Simulation summary

ZnGa4As4S in R3m, neutral As vacancy defect (Vac_{As}), site 3a at 0 0 0.95, As-rich by r²SCAN (remark: ends as Zn on As's site beside a vacancy of Zn) => formation energy 3.50 eV
Co2MnAl in Fm-3m, neutral Co vacancy defect (Vac_{Co}), Co-rich by r²SCAN => formation energy 1.73 eV
L21 Co2VGa, neutral Co vacancy defect (Va_{Co}), Co-rich by r²SCAN => formation energy 1.45 eV
Mg2Ru5B4 in Pbam, neutral B vacancy defect (Vac_{B}), site 4g at 0.04 0.59 0, B-rich by r²SCAN => formation energy 2.17 eV
alpha-V3S, neutral S vacancy defect (Va_{S}), S-rich by r²SCAN => formation energy 4.17 eV
Ba2NbWO6 in Fm-3m, neutral Nb vacancy defect (Vac_{Nb}), Nb-rich by r2SCAN+U => formation energy 4.97 eV
BaZnTe2O7 in Ama2, neutral Zn vacancy defect (Vac_{Zn}), Zn-rich by r²SCAN => formation energy 6.61 eV
V7S8 in P-1, neutral S vacancy defect (Va_{S}), site 2i at 0.17 0.55 0.24, S-rich by r²SCAN => formation energy 4.10 eV
Ag6AuSn2 in C2/c, neutral Ag vacancy defect (Vac_{Ag}), site 8f at 0.04 0.13 0.46, Ag-rich by r²SCAN => formation energy 0.19 eV
CaZn2Si2O7·H2O in Aea2, neutral Zn vacancy, Zn-rich by r²SCAN => formation energy 7.06 eV
BaPd2S4 in P21/m, neutral Pd vacancy defect (Vac_{Pd}), site 2e at 0.52 0.25 0.01, Pd-rich by r²SCAN => formation energy 2.50 eV
BaAl2As2 in P21/c, neutral As vacancy defect (Vac_{As}), site 4e at 0.29 0.12 0.96, As-rich by r2SCAN+rVV10 => formation energy 3.23 eV
lanthanum copper oxysulfide in P4/nmm, neutral O vacancy defect (Vac_{O}), O-rich by r²SCAN => formation energy 6.51 eV
monoclinic 6H-perovskite Ba3CaIr2O9, neutral Ba vacancy defect (Vac_{Ba}), site 4e at 0 -0.0 0.25, Ba-rich by r²SCAN => formation energy 7.00 eV
KCr(SO4)2 in P-3, neutral O vacancy, site 2d at 1/3 2/3 0.11, O-rich by r2SCAN+U => formation energy 2.86 eV
LiEu4B3N6 in Im-3m, neutral N vacancy defect (Vac_{N}), N-rich by r²SCAN => formation energy 3.55 eV
Ge2Te3 in P-31m, neutral Te vacancy defect (Vac_{Te}), Te-rich by r2SCAN+rVV10 => formation energy 0.92 eV
Bi6O8S in R-3, neutral S vacancy defect (Vac_{S}), S-rich by r²SCAN => formation energy 3.10 eV
Cu2Ge in P-62m, neutral Ge vacancy, site 2d at 1/3 2/3 0.5, Ge-rich by r²SCAN => formation energy -0.70 eV
barium chromate(V) in C2, neutral Ba vacancy defect (Vac_{Ba}), site 4c at 0.21 0.98 0.62, Ba-rich by r2SCAN+U => formation energy 5.27 eV
n = 3 Ruddlesden-Popper Ca4Ti3O10, neutral Ca vacancy defect (Vac_{Ca}), site 8c at 0.01 0.54 0.79, Ca-rich by r²SCAN => formation energy 9.37 eV
Ba2Mg3F10 in C2/m, neutral Mg vacancy defect (Vac_{Mg}), site 4i at 0.32 0 0.98, Mg-rich by r²SCAN => formation energy 13.28 eV
1T'-tantalum(IV) telluride, neutral Te vacancy defect (Vac_{Te}), site 4i at 0.29 0 0.38, Te-rich by r2SCAN+rVV10 => formation energy 2.34 eV
La6Ge2PS3 in C2/m, neutral Ge vacancy defect (Vac_{Ge}), Ge-rich by r2SCAN+rVV10 => formation energy 2.41 eV